| Formula | Case | Theory | Remark | E_B(Hf 4f7/2) (adsorbate-free surface E_vac = 0, calibrated to one experimental line) [eV] |
|---|---|---|---|---|
| hydroxylated monoclinic HfO2(-111) surface (2.3 terminal OH/nm², 2.3 bridging OH/nm²) | surface Hf atom (bonded to 6 O, and to N of the adsorbate; 1.4 Å below the adsorbate-free surface's top heavy atom; one of 2 alike) beside reacted W(NtBu)2(NMe2)2 (turned into C12H31N4OW (with OH from the slab, on Hf and O)), coverage = 0.57/nm2 | r2SCAN ΔSCF on r2SCAN+rVV10 geometries | its lab check passed, but had no case like this; its calibration, in a metal, may not carry over; other products may be lower; less sure for a transition metal in a compound | 21.37 |